We ran MS-PBEl on Hf<sub>2</sub>Zr<sub>4</sub>RuSn<sub>2</sub> (space group Amm2, #38) and found that its density of states within about 0.2 eV of the Fermi level is 1.007 states/eV per atom.